Simulation summary

## Cu2 In2 Pd5 in Cmmm, No. 65
r²SCAN results
calculated VBM–CBM gap: 0.00 eV

## Ba3 O2 Rb1 in P21/m, No. 11
r²SCAN results
photon-energy span of the optically clear window above the lowest-lying plasmon mode: 1.73 eV
hyperbolic bandwidth: 0.00 eV
C*: 76
L*: 57
CIE a*: 24
b*: 73

## MoO3 in Pc
r²SCAN results
magnetic moment per atom: 0.00 Bohr magnetons per atom

## Al2 Ca3 Ge2 in Immm, No. 71
phonons alone in r²SCAN, at 300 K results
electron λ_mfp (300 K, r2SCAN): 8.4 nm